## Rb2HfCl6 (rubidium hafnium chloride) in Fm-3m, no. 225, on the lattice of Cs2HfCl6
r2SCAN results
computed min. direct gap: 4.614 eV

## Fe6CoPt5 in P4/mmm
PBE results
density of states within about 0.4 eV of the Fermi energy: 0.772 states/eV per atom
near-EF spin polarization: -45.72 %
largest atomic spin magnetic moment: 2.911 μ_B

## Ga2TeSe in Fmmm, no. 69, +1% biaxial strain in the (001) plane, other dimensions held
PET-OMAD-S (machine-learned potential) results
E(ε) − E(0): 1.272 meV atom⁻¹
mean in-plane stress σ∥ (positive = tensile): 0.821 GPa

## HfTi2IrSi4 (hafnium titanium iridium silicide) in Pm, no. 6, -1.2% biaxial strain in the (001) plane
r2SCAN results
density of states within about 0.2 eV of the Fermi energy: 0.456 states/eV per atom
E(ε) − E(0): 3.183 meV atom⁻¹
mean in-plane stress σ∥ (positive = tensile): -2.663 GPa